- adsorbed WO$_{2}$F on Si-terminated tetragonal WSi$_{2}$(112): r2SCAN+rVV10//rev-vdW-DF2 (remark: the same calculation in rev-vdW-DF2 missed its lab check) energy of adsorption (negative = exothermic) -5.09 eV, formation energy relative to W(s), HF(g), H$_{2}$O(g) and H$_{2}$(g) -3.06 eV
- a-SiO$_{2}$ (4.1 OH/nm²), RuO4 adsorbed on a full inhibitor layer of CF3COOH (bound by CF3COOH + OH* → C2O2F3* + H2O; 3.4 per nm²), less one molecule per cell,, simulation cell cross-section 1.45 nm²: transition-state theory on HSE06-D3(BJ)//r2SCAN+rVV10 (remark: not checked against measurements; one patch of a glass that a learned potential made; the slab has a lower form; with estimated vibrations) Arrhenius parameter E$_{a}$ of molecular desorption at 250 °C 0.39 eV, log10 of the molecular desorption rate constant in s⁻¹ at 150 °C 10.7, log10 of the molecular desorption rate constant in s⁻¹ at 250 °C 11.6, log10 of the molecular desorption rate constant in s⁻¹ at 350 °C 12.2